{"formula": "Al3 In1 P2 Sb2", "sg": "Cm, No. 8", "case": "-2% biaxial strain in the (001) plane", "xc": "r2SCAN", "strain-induced change in total energy [meV atom⁻¹]": 7.841, "average in-plane normal stress (+ tensile, − compressive) [GPa]": -2.476}
{"formula": "Hf2 O8 Ru1 Ti1", "sg": "Cmmm, No. 65", "xc": "HSE06", "calculated band gap [eV]": 1.9}
{"formula": "Ba1 Cd1 Cl6 Sr1", "sg": "Imm2, No. 44", "xc": "r2SCAN+SOC", "electron effective mass [m₀]": 0.77}
{"formula": "As1 Ba1 Co2 Sb1", "sg": "I4mm, No. 107", "xc": "PBEsol", "volume [Å3/atom]": 20}